Computed values

Calculations on the (121) surface plane of orthorhombic YCrO3 with r2SCAN (remark: on (121), C next to Cr and Y, H to O) yield an energy of CH4's fragments side by side in the try's functional of -0.48 eV.